Calculated properties

We ran r²SCAN on GaSiO3 [C2/c] and found that its net moment is 0.0 μB per atom.

We ran HSE on AgCu2AsTe4 [I-42m] and found that its calculated band gap is 0.0 eV.

When PbSnTeSe [R3m] is calculated with r²SCAN+rVV10, the volume is 30 Å³ per atom.

When the H_i defect in B-type Dy2O3 is calculated with derived from the study of a defect (r²SCAN, against HSE06's band edges), and from the study of self-trapping (r²SCAN, with the carrier's self-interaction removed), the cost of replacing a hole by a proton is -1.06 eV.